* Rb<sub>3</sub>Ba<sub>4</sub>O (rubidium barium oxide) [P4/mmm, no. 123]: r2SCAN+rVV10 volume 61.2 Å³/atom
* NaSrSb [P63/mmc]: r2SCAN formation energy -0.97 eV/atom
* NaBeBN<sub>2</sub> [Ima2, no. 46]: DD-RSH-CAM calculated excess of the least direct gap over the band gap by DD-RSH-CAM 0.25 eV
* CaMn<sub>2</sub>Bi<sub>2</sub> intermetallic [P-3m1, no. 164]: r2SCAN+rVV10 density 6.82 g/cm³, energy above competing phases 8 meV/atom, cohesive energy 3.25 eV/atom